{"compound": "Na2InAlSe3S", "space_group": "P1", "method": "r2SCAN+SOC", "orientationally averaged effective hole mass (harmonic average) [m₀]": 0.668, "E_mix (ref. Na2InAlSe4 and Na2InAlS4, both I-4) [meV/atom]": 1.074}
{"compound": "HfSi4C5", "space_group": "P3m1", "method": "GFN1-xTB (tight binding)", "remark": "doubtful", "orientationally averaged effective hole mass (harmonic average) [m₀]": 1.977}
{"compound": "Hg2LiNaI6", "space_group": "Cm", "method": "r²SCAN", "orientationally averaged effective hole mass (harmonic average) [m₀]": 0.629, "highest Γ-point phonon frequency of the simulation cell [cm-1]": 195.2, "E_mix (ref. NaHgI3 and LiHgI3, both C2/m) [meV/atom]": 2.250}
{"compound": "SnBi2PbO6", "space_group": "R3", "method": "LDA", "orientationally averaged effective hole mass (harmonic average) [m₀]": 1.377}
{"compound": "CaHgF4", "space_group": "P4/mmm", "method": "BLYP", "remark": "doubtful", "orientationally averaged effective hole mass (harmonic average) [m₀]": 2.362}
{"compound": "Sr2CdO3", "space_group": "Immm", "method": "PBEsol+U", "orientationally averaged effective hole mass (harmonic average) [m₀]": 1.440}
{"compound": "Rb3KSeTe", "space_group": "R3m", "method": "r²SCAN", "remark": "doubtful", "orientationally averaged effective hole mass (harmonic average) [m₀]": 2.751}
{"compound": "MgInNO", "space_group": "Pmc21", "method": "TASK", "remark": "doubtful", "orientationally averaged effective hole mass (harmonic average) [m₀]": 1.573}
{"compound": "OsAsSb", "space_group": "Pmn21", "method": "r²SCAN", "remark": "doubtful", "orientationally averaged effective hole mass (harmonic average) [m₀]": 0.716}
{"compound": "Cs2CaO2", "space_group": "P-3m1", "method": "HLE16", "orientationally averaged effective hole mass (harmonic average) [m₀]": 7.114}
{"compound": "GaIn2Sc2N5", "space_group": "R-3m", "method": "TPSS", "remark": "doubtful", "orientationally averaged effective hole mass (harmonic average) [m₀]": 0.657}
{"compound": "K2RbF3", "space_group": "Immm", "method": "r2SCAN-L", "remark": "doubtful", "orientationally averaged effective hole mass (harmonic average) [m₀]": 4.919}
{"compound": "Ag4ICl3", "space_group": "Pm-3m", "method": "LDA", "orientationally averaged effective hole mass (harmonic average) [m₀]": 0.379, "Hill shear modulus [GPa]": 11.93, "polycrystalline Young's modulus (Hill) [GPa]": 33.72, "highest Γ-point phonon frequency of the simulation cell [cm-1]": 178.0, "Hill-averaged Poisson ratio": 0.413, "polycrystalline longitudinal elastic wave velocity v_l [km/s]": 3.520}
{"compound": "Al2ScGaN4", "space_group": "Cm", "method": "GGA-PBEsol", "orientationally averaged effective hole mass (harmonic average) [m₀]": 0.649, "Hill shear modulus [GPa]": 154.0, "polycrystalline Young's modulus (Hill) [GPa]": 378.8, "highest Γ-point phonon frequency of the simulation cell [cm-1]": 708.6, "E_mix (ref. GaAl3N4 and GaSc3N4, both C2/m) [meV/atom]": 42.15, "Hill-averaged Poisson ratio": 0.230}
{"compound": "CuPS4", "space_group": "P-1", "method": "LDA", "orientationally averaged effective hole mass (harmonic average) [m₀]": 1.282}
{"compound": "GaInLu2N4", "space_group": "Amm2", "method": "r²SCAN", "orientationally averaged effective hole mass (harmonic average) [m₀]": 1.170}